Compound & Symmetry & System & Functional & Remark & Substitutional energy [eV] \\
\hline
L12 PdCu3 & Pm-3m & zirconium dopant on a palladium site (ZrPd), substitution level 1/8 & r²SCAN & - & 0.6 \\
CuPtF6 & P-1 & V substituting for Pt, 1 in 6 & r²SCAN & doubtful: the run may have ended in a false, metastable or unconverged electronic or spin state & -7.6 \\
B8 aluminum monophosphide & - & tin dopant on a phosphorus site (SnP), substitution level 1/18 & r²SCAN & doubtful & 2.5 \\
InAl2P3 & P3m1 & germanium dopant on an aluminum site (GeAl) (site 4 of 4), substitution level 1/16 & MACE-MPA-0 (machine-learned potential) & - & 1.6 \\